First-principles data

crystal; space group; case; theory; remark; result
Al5GaN6; Cm, monoclinic; neutral Al monovacancy (site 5 of 5), 36-atom supercell; DFT (LDA); doubtful; total magnetic moment per cell 3.001 μ_B
W2CO(11-20) slab; P3m1, trigonal; slab thickness = 7.3 Å; DFT-PBE; -; EA 4.55 eV
CdPbSSe(11-20) slab; P3m1, trigonal; slab thickness = 8.1 Å; HSE06@PBE; -; calculated electronic band gap 2.11 eV
Sc3InGa2N6; Cm; -; DFT-PBEsol; -; "calculated max. energy gap near E_F 1.266 eV; calculated energy of the lowest unoccupied state relative to the highest occupied state 1.266 eV"
ZrHfBa2O6; P4/mmm, tetragonal; neutral Li interstitial defect, 30-site supercell, all Δμ = 0 relative to the elemental phases; DFT-PBEsol; -; formation energy 1.71 eV
NaBiS2 (sodium bismuth disulfide); R-3m, rhombohedral; (11-20) surface plane, slab thickness = 8.0 Å; PBE+D3(BJ); -; ionization potential 4.79 eV
Ti2O (dititanium monoxide); -; (10-10) surface slab, thickness ~10 Å, Ag replacing the outermost Ti atoms; PBEsol+U; -; DOS within ~0.2 eV of E_F 0.684 states/eV per atom
Mo2Ti(010) slab; Fmmm, orthorhombic; slab thickness = 11.4 Å; DFT-r2SCAN; doubtful: it includes the strain energy of another functional's geometry; surface energy per unit area 2.59 J/m2
vacancy-ordered double perovskite cesium hexachlorotungstate(IV); -; (110) surface plane, slab thickness = 14.3 Å; PET-OMat-S (machine-learned potential); -; surface energy per unit area 0.07 J/m2
Ge5SiN8; R-3m, rhombohedral; -; DFT (LDA); doubtful: it includes the strain energy of another functional's geometry; E_form -0.62 eV atom⁻¹
SnGe; Imm2; In substituting for Sn (site 1 of 5), 20% In; DFT-PBE; doubtful; DOS within ~0.4 eV of E_F 0.226 states/eV per atom
Cd3ZnS3Se; Amm2, orthorhombic; -; DFT-r2SCAN; -; calculated electronic band gap 1.55 eV
Ga2Al2N3Sb; Pm; -; DFT-PBEsol; -; DOS within ~0.4 eV of E_F 0.107 states/eV per atom
Te (tellurium); P3121, trigonal; substitutional Br dopant, 1 in every 27 substituted; PBEsol+D3(BJ); doubtful: it includes the strain energy of another functional's geometry; substitutional energy -0.34 eV
SnHfO4(001) slab; P21/c, monoclinic; slab thickness = 5.4 Å; PBE0@PBE; -; EA 3.78 eV
Ru5Si3(100) slab; Pbam, orthorhombic; slab thickness = 7.8 Å; DFT (LDA); -; vacuum work function 4.74 eV